isolated Zr adatom at the B-type step (triangular microfacet) on Rh(111) by transition-state theory on RPBE with PBEsol's prefactor (remark: the same calculation in r2SCAN+rVV10 missed its lab check on barriers) -> hop-over (roll-over) step-descent rate per path at 25 °C 0.0035 s⁻¹, hop-over (roll-over) step-descent rate per path at 100 °C 3.2 s⁻¹, hop-over (roll-over) step-descent rate per path at 250 °C 7700 s⁻¹, hop-over (roll-over) step-descent rate per path at 400 °C 580000 s⁻¹
a single Ir adatom at a B step (with a triangular microfacet), with Ti in every second site of its edge, of Ir(111) by transition-state theory on r2SCAN+rVV10 (remark: this method missed its lab check on barriers; the adatom is metastable, as it's lower once it enters or rearranges the surface; the added element's arrangement is assumed) -> hop-over (roll-over) step-descent rate per path at 25 °C 38 s⁻¹, hop-over (roll-over) step-descent rate per path at 100 °C 5400 s⁻¹
isolated Zn adatom at the A step of stepped Ru(0001) (square microfacet) by transition-state theory on PBEsol (remark: the same calculation in r2SCAN+rVV10 missed its lab check on barriers) -> hop-over (roll-over) step-descent rate per path at 25 °C 6.8e+08 s⁻¹, hop-over (roll-over) step-descent rate per path at 100 °C 3.3e+09 s⁻¹, hop-over (roll-over) step-descent rate per path at 250 °C 2e+10 s⁻¹, hop-over (roll-over) step-descent rate per path at 400 °C 5.6e+10 s⁻¹
single Pt adatom at a close-packed step on the Au(100) surface by transition-state theory on RPBE with r2SCAN+rVV10's prefactor (remark: the same calculation in r2SCAN+rVV10 missed its lab check on barriers; the adatom is metastable, as it's lower once it enters or rearranges the surface) -> hop-over (roll-over) step-descent rate per path at 25 °C 8.4e-09 s⁻¹, hop-over (roll-over) step-descent rate per path at 100 °C 0.00011 s⁻¹, hop-over (roll-over) step-descent rate per path at 250 °C 5.3 s⁻¹, hop-over (roll-over) step-descent rate per path at 400 °C 2100 s⁻¹
a single Ru adatom at a close-packed step of Ag(100) by transition-state theory on RPBE with r2SCAN+rVV10's prefactor (remark: the same calculation in r2SCAN+rVV10 missed its lab check on barriers; the adatom is metastable, as it's lower once it enters or rearranges the surface) -> hop-over (roll-over) step-descent rate per path at 25 °C 0.00020 s⁻¹, hop-over (roll-over) step-descent rate per path at 100 °C 0.38 s⁻¹, hop-over (roll-over) step-descent rate per path at 250 °C 2100 s⁻¹, hop-over (roll-over) step-descent rate per path at 400 °C 250000 s⁻¹
a single Ag adatom at a B step (with a triangular microfacet) of Pt(111) by transition-state theory on RPBE with PBEsol's prefactor (remark: the same calculation in r2SCAN+rVV10 missed its lab check on barriers; the program warned about an electronic state) -> hop-over (roll-over) step-descent rate per path at 25 °C 8.7e+07 s⁻¹, hop-over (roll-over) step-descent rate per path at 100 °C 6.4e+08 s⁻¹, hop-over (roll-over) step-descent rate per path at 250 °C 6.1e+09 s⁻¹, hop-over (roll-over) step-descent rate per path at 400 °C 2.1e+10 s⁻¹
isolated Cu adatom at the B-type step (triangular microfacet) on Re(0001) by transition-state theory on RPBE with r2SCAN+rVV10's prefactor (remark: the same calculation in r2SCAN+rVV10 missed its lab check on barriers) -> hop-over (roll-over) step-descent rate per path at 25 °C 1.1e+08 s⁻¹, hop-over (roll-over) step-descent rate per path at 100 °C 7.8e+08 s⁻¹, hop-over (roll-over) step-descent rate per path at 250 °C 7.2e+09 s⁻¹, hop-over (roll-over) step-descent rate per path at 400 °C 2.5e+10 s⁻¹
isolated Pt adatom at the B-type step (triangular microfacet) on Pd(111) by transition-state theory on r2SCAN+rVV10 with PBEsol's prefactor (remark: this method missed its lab check on barriers; the adatom is metastable, as it's lower once it enters or rearranges the surface; the slab's magnetism may be an artefact) -> hop-over (roll-over) step-descent rate per path at 25 °C 0.74 s⁻¹, hop-over (roll-over) step-descent rate per path at 100 °C 230 s⁻¹, hop-over (roll-over) step-descent rate per path at 250 °C 160000 s⁻¹, hop-over (roll-over) step-descent rate per path at 400 °C 5.9e+06 s⁻¹